Simulation summary

crystal & space group & method & E$_{form}$ [eV atom⁻¹] \\
\hline
Sn$_{5}$Si$_{3}$ & P3m1, trigonal & GGA-PBEsol & 0.2 \\